non-crystalline InGaZnO₄, O atom (bonded to 1 In, 1 Ga and 1 Zn; 2.94 Å from the defect) at an O vacancy holding one H (charge +1; as H on metal; the missing O was bonded to 2 In, 1 Ga and 1 Zn; nearest metals Ga at 1.7 Å, In at 2.4 Å, Zn at 2.6 Å, In at 2.8 Å and Zn at 3.2 Å) / r2SCAN (remark: not checked against measurements; a learned potential made the glass; without the cell's charged background, about 0.2 eV higher per unit of positive charge; with the core hole its sign may differ) / initial-state O 1s core-level binding energy shift relative to the O average in the defect-free film: 0.03 eV / O 1s binding energy shift without final-state effects, relative to the same atom in the absence of the defect: 0.18 eV